First-principles data

TaTiCo (Ima2) by vdW-DF3-opt2 -> volume 15 Å³/atom
Ba2NiSi3 (Pmm2) by WC -> volume 24 Å³/atom
Cs5F4I (C2/m) by r2SCAN -> volume 34 Å³/atom
InGa3AlN5 (R3m) by optPBE-vdW -> volume 12 Å³/atom
MgCd5Te6 (Pm) by MACE-MPA-0 (machine-learned potential) -> volume 36 Å³/atom
ZnGaSbS (Cm) by PET-OMat-S (machine-learned potential) -> volume 25 Å³/atom
AuGaSe2 (P42/m) by PET-OMat-S (machine-learned potential) -> volume 35 Å³/atom
Zr2PdAu3 (P4mm) by PBEsol -> volume 18 Å³/atom
Sc3ZnAl2 (P4/mmm), biaxial ε∥ = +3%, (110) plane by SCAN+rVV10 -> volume 20 Å³/atom
Ga3B2P5 (Imm2) by HISS -> volume 16 Å³/atom
Ru5Pt3 (Amm2) by r2SCAN -> volume 14 Å³/atom
Be6S5O (P31m) by r²SCANh -> volume 13 Å³/atom
CaMg2Se3 (Immm) by HSE06 -> volume 22 Å³/atom
GaAl2As3 (I-4m2) by GFN1-xTB (tight binding) -> volume 22 Å³/atom
ZnZrF6 (R-3) by r2SCAN -> volume 15 Å³/atom
MgYScHfO6 (R3) by r2SCAN -> volume 12 Å³/atom